According to vdW-DF3-opt2, trigonal Cs1 F6 Hg1 Na1 (P312, trigonal) (remark: doubtful: it includes the strain energy of another functional's geometry) has an energy of formation of -1.86 eV/atom.

According to r2SCAN meta-GGA, tetragonal Hf1 N1 Ta2 (P4/nmm, tetragonal) has an energy of formation of -0.91 eV/atom.

At the r2SCAN meta-GGA level, tetragonal Ni2 Sb2 Sr1 (P4/nmm, tetragonal) shows an energy of formation of -0.57 eV/atom.

At the r2SCAN meta-GGA level, monoclinic Au1 In1 Ni3 (C2/m, monoclinic) (remark: doubtful: it includes the strain energy of another functional's geometry) shows an energy of formation of 0.07 eV/atom.

According to r2SCAN+D3(BJ), monoclinic ordered In0.2Ga0.6Al0.2Sb (Cm, monoclinic) (remark: doubtful: it includes the strain energy of another functional's geometry) has an energy of formation of -0.20 eV/atom.

According to DFT (PBEsol), orthorhombic Ge3 La3 Pd1 (Imm2, orthorhombic) has an energy of formation of -0.88 eV/atom.

At the DFT-LDA level, monoclinic C1 S2 Se1 Y4 (P2/m, monoclinic) (remark: doubtful: it includes the strain energy of another functional's geometry) shows an energy of formation of -1.78 eV/atom.

According to r2SCAN meta-GGA, orthorhombic ordered In0.2Ga0.6Al0.2P (Imm2, orthorhombic) has an energy of formation of -0.52 eV/atom.

According to DFT (PBEsol), ScBN2 (C2/m) has an energy of formation of -1.23 eV/atom.

At the MACE-MPA-0 (machine-learned potential) level, tetragonal Al2 Cr1 (I41/amd, tetragonal) shows an energy of formation of -0.05 eV/atom.

At the r2SCAN+SOC level, rhombohedral N1 Y5 (R-3m, rhombohedral) (remark: doubtful: it includes the strain energy of another functional's geometry) shows an energy of formation of -0.59 eV/atom.

According to DFT-LDA, monoclinic Ba2 Se4 Si1 (P21/m, monoclinic) (remark: doubtful: it includes the strain energy of another functional's geometry) has an energy of formation of -1.45 eV/atom.

According to optB88-vdW, trigonal ordered Cd0.25Hg0.5Zn0.25S (P3m1, trigonal) (remark: doubtful: it includes the strain energy of another functional's geometry) has an energy of formation of -0.62 eV/atom.

According to DFT (PBEsol), Y6Cu6InGe2 (C2/m) has an energy of formation of -0.46 eV/atom.

According to HSE06 hybrid DFT, Ba5Se4Te (Immm) has an energy of formation of -2.24 eV/atom.

At the DFT-LDA level, rhombohedral Co1 S2 Te1 (R-3m, rhombohedral) (remark: doubtful: it includes the strain energy of another functional's geometry) shows an energy of formation of -0.44 eV/atom.